Simulation summary

In the lab, Cs2SnP2Se6 (P21/c) shows a band gap of 2.06 eV (monoclinic). With CAM-B3LYP, we obtain for Cs2SnP2Se6 (P21/c) (r2SCAN+rVV10 optimized structure) a calculated band gap of 5.41 eV.
Measurements on SrCO3 (Pnma) find a formation enthalpy of -1216 kJ/mol (strontianite, 298.15 K). With PBE+D3, we obtain for strontianite (SrCO3) (Pnma) a formation energy from the elements of -2.36 eV per atom.